DFT-PBE predicts that the (001) surface of Hf2MgO5 (space group #63) (10.4 Å film) has a theoretical Eg^dir of 3.969 eV.
HSE06@PBE gives the (010) surface of Ga3Al2P5 (space group Cm) (3.8 Å film) a theoretical Eg^dir of 2.960 eV.
DFT-PBEsol predicts that the (010) surface of ordered GeSe0.5Te0.5 (space group #8) (4.0 Å film) has an IP of 4.60 eV.
DFT-PBEsol predicts that the (010) surface of ordered Ga0.4Al0.6P0.6As0.4 (space group #8) (3.9 Å film) has a γ_surf of 0.70 J/m^2.
DFT-HSE06 predicts that AlGa2P2As (space group #8) has a theoretical Eg^dir of 2.362 eV.
DFT-PBEsol gives Zn substituting for Cd (next to 1 S and 3 Se) in Cd2SSe (space group P3m1) (1 in 16) a substitution energy E_sub of -0.25 eV.
PBE+D3(BJ) gives the (11-20) surface of In2NAs (space group P3m1) (3.9 Å film) an IP of 5.08 eV.
DFT-PBEsol gives Se(S) in MnS (manganous sulfide) (space group #166) (1 in 14) a lattice parameter a of 3.587 Å, a c of 8.684 Å, a mean dopant–neighbour distance over the 6 closest atoms of 2.626 Å and a per-atom volume change ΔV/V0 of 1.024 %.
DFT-PBE predicts that V(Ge)[0] in Ge2SiN4 (space group #122) (28-atom cell) has a total spin moment ms of the cell of 4 Bohr magnetons and a highest spin magnetic moment among all atomic sites of 0.463 Bohr magnetons.
SevenNet-l3i5 (machine-learned potential) gives the (100) surface of CoReB (space group #62) (5.6 Å film) a γ_surf of 3.25 J/m^2.
WC predicts that the (11-20) surface of ordered Mg0.5Zn0.5O (space group #156) (8.2 Å film) has an IP of 5.52 eV.
DFT-PBEsol predicts that the (100) surface of InCl (indium monochloride) (space group #63) (8.6 Å film) has a theoretical energy gap of 1.44 eV.
DFT-PBEsol predicts that the (11-20) surface of Al3B2P2As3 (space group R3m) (3.7 Å film) has a conduction band minimum below the vacuum level of 3.90 eV.
rVV10 gives the (110) surface of CsCl-type RhMg (4.4 Å film) a near-Fermi-level density of states (DOS, window half-width ≈ 0.2 eV) of 1.576 states/eV per atom.
MACE-MPA-0 (machine-learned potential) gives BiSn2Sb3Te8 (space group #6) a cell volume per atom of 32.6 Å³/atom.
DFT-PBEsol predicts that the (001) surface of C54 TiSi2 (space group Fddd) (10.7 Å film) has a near-Fermi-level density of states (DOS, window half-width ≈ 0.2 eV) of 0.582 states/eV per atom.